Simulation summary

With DFT (r2SCAN), we obtain for a Ga atom (bonded to 4 O; 2.39 Å from the defect) at an O vacancy holding two H (charge +2; as one H on metal and a hydroxyl; the missing O was bonded to 2 In and 2 Zn; nearest metals Zn at 1.9 Å, Zn at 2.0 Å, In at 2.3 Å, In at 2.7 Å and Ga at 3.5 Å) in amorphous InGaZnO4 of low density (5.24 g/cm³) (remark: not checked against measurements; a learned potential made the glass; without the cell's charged background, about 0.2 eV higher per unit of positive charge; with the core hole its sign may differ) an initial-state Ga 1s binding-energy shift (relative to its element's mean in the defect-free film) of 0.32 eV and an initial-state Ga 1s binding-energy shift (relative to the same atom without the defect) of 0.06 eV.
With DFT (r2SCAN), we obtain for the C–S complex (C_{O}–S_{O}) in alpha-quartz SiO2 (P3221) (charge +1, C1 symmetry, local vibrational mode: the only one, in a phonon gap) a share of the mode's kinetic energy (on the defect's C) of 0.78, a share of the mode's kinetic energy (on a Si 1.86 Å from the defect's C, the higher in share of 2 such) of 0.09, a share of the mode's kinetic energy (on a Si 1.86 Å from the defect's C, the lower in share of 2 such) of 0.06 and an angle of the motion from the c axis (for the defect's C) of 51 degrees.